DFT results

According to PBEsol ΔSCF on r²SCAN+rVV10 geometries, a surface Zn atom (bonded to 5 O; 1.1 Å below the adsorbate-free surface's top heavy atom; one of 2 alike) beside intact adsorbed aniline on hydroxylated wurtzite ZnO(0001), with 5.6 bridging OH per nm² (coverage 0.92 per nm²) (remark: the slab has an unscreened polarization field; the slab's own field lowers the top's lines by roughly 0.2 eV against the substrate's; its calibration, in a metal, may not carry over; a bond of the surface opens) has a core-level Zn 2p3/2 binding energy (from the vacuum level of the adsorbate-free surface, calibrated to one measured line) of 1024.00 eV.

At the r²SCAN ΔSCF on r²SCAN+rVV10 geometries level, a surface Zn atom (bonded to 3 O, and to O of the adsorbate; 3.4 Å below the adsorbate-free surface's top heavy atom) beside the adsorbed product of the step O-Zr(NEtMe)3* + H2O → O-Zr(NEtMe)2(OH)* + HNEtMe (earlier: Zr(NEtMe)4 binds at O-H and loses NEtMe as HNEtMe) on amorphous InGaZnO₄ surface with OH at an areal density of 6.9 nm⁻² (coverage 0.86 per nm²) (remark: its lab check passed, but had no case like this; one small patch, and a learned potential made the glass; the surface is metastable, as it has a lower form; its calibration, in a metal, may not carry over; the product may have lower forms) shows a core-level Zn 2p3/2 binding energy (from the vacuum level of the adsorbate-free surface, calibrated to one measured line) of 1025.86 eV.